DFT results

AuIn₅ (space group C2/m, #12) by r2SCAN meta-GGA → colour CIELAB (L*) 94, colour CIELAB (a*) 0.00, colour CIELAB (b*) 0.00, colour CIELAB (C*) 0.00
LaNi₄P₁₂ (space group Im3̄, #204) by r2SCAN meta-GGA → colour CIELAB (L*) 76, colour CIELAB (a*) 3, colour CIELAB (b*) 1, colour CIELAB (C*) 4
Cu₂In₂Sr (space group C2/m, #12) by r2SCAN meta-GGA → colour CIELAB (L*) 76, colour CIELAB (a*) 5, colour CIELAB (b*) 2, colour CIELAB (C*) 6
Ti2AlSn (space group P4/mmm) by r2SCAN meta-GGA → colour CIELAB (L*) 73, colour CIELAB (a*) 1, colour CIELAB (b*) 1, colour CIELAB (C*) 2
CaPd₂SrZn₂ (space group P3̄m1, #164) by r2SCAN meta-GGA → colour CIELAB (L*) 83, colour CIELAB (a*) -6, colour CIELAB (b*) 7, colour CIELAB (C*) 9
In₂LaNi₂ (space group C2/m, #12) by r2SCAN meta-GGA → colour CIELAB (L*) 76, colour CIELAB (a*) 0.00, colour CIELAB (b*) 2, colour CIELAB (C*) 2
AgAl₄Cu₃Y₂ (space group P4̄m2, #115) by r2SCAN meta-GGA → colour CIELAB (L*) 74, colour CIELAB (a*) 15, colour CIELAB (b*) 5, colour CIELAB (C*) 16
Zr3PdAu2Al3 (space group P-62m) by r2SCAN meta-GGA → colour CIELAB (L*) 77, colour CIELAB (a*) 1, colour CIELAB (b*) -3, colour CIELAB (C*) 3
Cu₃Sn₆Y₂ (space group I4mm, #107) by r2SCAN meta-GGA → colour CIELAB (L*) 81, colour CIELAB (a*) 2, colour CIELAB (b*) -1, colour CIELAB (C*) 3
Mg₃RuY₄ (space group P4/mmm, #123) by r2SCAN meta-GGA → colour CIELAB (L*) 76, colour CIELAB (a*) 1, colour CIELAB (b*) 1, colour CIELAB (C*) 2
Ca₃S₄Y (space group Pmmm, #47) by r2SCAN meta-GGA → colour CIELAB (L*) 29, colour CIELAB (a*) -4, colour CIELAB (b*) -16, colour CIELAB (C*) 17
In₂PdRh₂Sc₅ (space group P4/mbm, #127) by r2SCAN meta-GGA → colour CIELAB (L*) 77, colour CIELAB (a*) 3, colour CIELAB (b*) 1, colour CIELAB (C*) 3
La₅PtTe₄ (space group I4/mmm, #139) by r2SCAN+rVV10 → colour CIELAB (L*) 51, colour CIELAB (a*) 6, colour CIELAB (b*) -9, colour CIELAB (C*) 11
Ge₆Mg₄Pt₇ (space group Im3̄m, #229) by r2SCAN meta-GGA → colour CIELAB (L*) 79, colour CIELAB (a*) 2, colour CIELAB (b*) 0.00, colour CIELAB (C*) 2
Ge₃Si₃Ti₁₀ (space group P6̄2m, #189) by r2SCAN meta-GGA → colour CIELAB (L*) 78, colour CIELAB (a*) 1, colour CIELAB (b*) 7, colour CIELAB (C*) 7
Ge₃RhY₃ (space group C2/m, #12) by r2SCAN meta-GGA → colour CIELAB (L*) 71, colour CIELAB (a*) 0.00, colour CIELAB (b*) -2, colour CIELAB (C*) 2
BaCaZn2In2 (space group P-3m1) by r2SCAN meta-GGA → colour CIELAB (L*) 80, colour CIELAB (a*) 0.00, colour CIELAB (b*) 8, colour CIELAB (C*) 8
Ga₄In₅ (space group C2/m, #12) by r2SCAN meta-GGA → colour CIELAB (L*) 94, colour CIELAB (a*) 0.00, colour CIELAB (b*) -1, colour CIELAB (C*) 1
C₂PSZr₄ (space group P6̄m2, #187) by r2SCAN meta-GGA → colour CIELAB (L*) 69, colour CIELAB (a*) 8, colour CIELAB (b*) -4, colour CIELAB (C*) 8
SnIr2Te6 (space group C2/m) by r2SCAN+rVV10 → colour CIELAB (L*) 75, colour CIELAB (a*) 0.00, colour CIELAB (b*) -3, colour CIELAB (C*) 3
SrNi2SnSb (space group P4/nmm) by r2SCAN meta-GGA → colour CIELAB (L*) 72, colour CIELAB (a*) 6, colour CIELAB (b*) 17, colour CIELAB (C*) 18
LaPdCuSb2 (space group P4/nmm) by r2SCAN meta-GGA → colour CIELAB (L*) 77, colour CIELAB (a*) 2, colour CIELAB (b*) 0.00, colour CIELAB (C*) 2
Bi₃CuTi₂ (space group P4̄m2, #115) by r2SCAN meta-GGA → colour CIELAB (L*) 80, colour CIELAB (a*) -3, colour CIELAB (b*) -1, colour CIELAB (C*) 3
Sr6RhPt (space group P-31c) by r2SCAN meta-GGA → colour CIELAB (L*) 77, colour CIELAB (a*) 4, colour CIELAB (b*) 6, colour CIELAB (C*) 7